First-principles data

We ran r2SCAN on HSE06 geometries on Li on Al's site next to O on N's site in wurtzite AlN in P63mc (charge 0, spin 1/2, about Cs symmetry, nucleus: N with 3 Al at 1.82 to 1.85 Å and 1 Li at 1.92 Å, 3.31 Å from the atom with the most spin, mean of 2 alike) (remark: in a test radical the isotropic part was over 25% off the all-electron value) and found that its isotropic ¹⁴N hfcc is 5.64 MHz and its ¹⁴N dipolar HFCC A<sub>dip</sub> (A∥ = A<sub>iso</sub> + 2A_dip) is 3.33 MHz.